{"formula": "amorphous InGaZnO4 of low density (4.75 g/cm³)", "case": "O atom (bonded to 2 Ga and 1 Zn; 2.82 Å from the defect) (the higher in shift of 2 such) at an O vacancy (charge 0; the missing O was bonded to 1 In, 1 Ga and 1 Zn; nearest metals Ga at 1.5 Å, In at 1.9 Å, Zn at 2.2 Å, Ga at 3.3 Å and Ga at 3.4 Å)", "xc": "DFT-r2SCAN", "remark": "not checked against measurements; a learned potential made the glass; with the core hole its sign may differ", "initial-state ΔBE(O 1s) vs. the O mean in the defect-free film [eV]": -0.26, "defect-induced initial-state shift in the O 1s binding energy of the same atom [eV]": 0.50}
{"formula": "unsaturated bond on a C atom bonded to three Si atoms, close to the interface of Al2O3 on 4H-SiC(0001)", "case": "1.0 Å into the 4H-SiC from interface 2, the C face, (000-1), of 4H-SiC against Al2O3, Fermi level at the VBM of 4H-SiC, against H2 molecules", "xc": "DFT-HSE06", "remark": "one site in one model; not checked against measurements", "formation energy relative to the H-passivated site (q = +1) [eV]": 2.20, "formation energy relative to the H-passivated site (q = 0) [eV]": 2.01, "formation energy relative to the H-passivated site (q = -1) [eV]": 3.40}
{"formula": "the reaction Si3H8* → SiH3SiH2SiH2* + H* on Si/Ti-terminated C54-TiSi2(131) (axes a < b < c)", "xc": "rev-vdW-DF2", "remark": "not checked against measurements; a bond is so stretched that an adsorbate may be little more than its pieces", "reaction energy with each species adsorbed separately [eV]": -0.61}
{"formula": "elementary step AlClF2* → AlClF* + F* at the Al/Ir-terminated (110) surface of IrAl", "xc": "harmonic transition-state theory on r2SCAN+rVV10//rev-vdW-DF2", "remark": "the same calculation in rev-vdW-DF2 missed its lab check on barriers", "log10 of the forward rate constant in s⁻¹ at 200 °C": 4.4, "log10 of the forward rate constant in s⁻¹ at 300 °C": 5.9, "log10 of the forward rate constant in s⁻¹ at 400 °C": 7.0, "log₁₀(k_−1/s⁻¹), reverse step, per site with θ = 1 for each reacting adsorbate, T = 300 °C": 11.6, "log10 γ at 300 °C, γ = reaction probability per gas-surface collision": 0.0}
{"formula": "splitting of Si(CH3)3–CH3 (a cluster mimicking low-k organosilica) at the Si–C bond by HF2⁻ under aqueous conditions", "case": "direct mechanism with no adduct intermediate, 3 additional explicit waters, etchant concentration 1 mol/L", "xc": "PBE0-D3(BJ)/SMD//B3LYP-D4", "remark": "this method missed its lab check; B3LYP-D4 and ωB97M-V disagree, so the saddle may be misplaced", "effective activation Gibbs energy at 25 °C (maximum rise above the lowest preceding minimum, reactants included) [kJ mol⁻¹]": 184.0, "common logarithm of the transition-state theory (TST) rate per bond per second in 1 molar etchant at 25 °C": -19.4}
{"formula": "bare (110) face of tungsten", "case": "reaction [C5H14NSi]* + Hf(NMe2)4 → NMe2* + [C5H14NSi]Hf(NMe2)3* (Hf(NMe2)4 = tetrakis(dimethylamido)hafnium) at a full inhibitor layer of (dimethylamino)trimethylsilane (bound by SiMe3(NMe2) → SiC5H14N* + ½ H2; 2.0 per nm²), 1.48 nm² supercell", "xc": "r2SCAN+rVV10", "smaller reactive Hf-N separation at the transition state [angstrom]": 2.51, "longer forming-or-breaking Hf-N distance at the TS [angstrom]": 2.97, "d(N–W) of the reacting pair at the TS [angstrom]": 2.22}
{"formula": "an isolated pair of neutral Be and Ca atoms", "case": "lowest electronic state found, positive if the Ca end is positive", "xc": "scalar-relativistic r2SCAN", "electric dipole moment at an internuclear distance of 0.3 Å [D]": 0.94, "electric dipole moment at an internuclear distance of 0.35 Å [D]": -4.67, "electric dipole moment at an internuclear distance of 0.4 Å [D]": -4.41, "electric dipole moment at an internuclear distance of 0.45 Å [D]": 0.41, "electric dipole moment at an internuclear distance of 0.5 Å [D]": 0.09, "electric dipole moment at an internuclear distance of 0.6 Å [D]": 3.14}
{"formula": "bare Ru(0001)", "case": "reaction [C4H9S]* + AlMe3 → Me* + [C4H9S]AlMe2* (AlMe3 = trimethylaluminium) at a full inhibitor layer of butanethiol (bound by BuSH → C4H9S* + ½ H2; 5.7 per nm²), less one molecule per cell,, 1.57 nm² cell, gas at 10 Pa", "xc": "transition-state theory on optB88-vdW//r2SCAN+rVV10", "remark": "not checked against measurements; from a constrained structure, not a true saddle; the product can fall back, so it assumes a further step that takes 1 s; the separated products may be too high; the top may be a constrained point on the way into the layer; with estimated vibrations", "log10 of the net rate per site in s⁻¹ at 150 °C, for this reaction in the absence of competing ones": -5.0, "log10 of the net rate per site in s⁻¹ at 250 °C, for this reaction in the absence of competing ones": -6.8, "log10 of the net rate per site in s⁻¹ at 350 °C, for this reaction in the absence of competing ones": -8.0}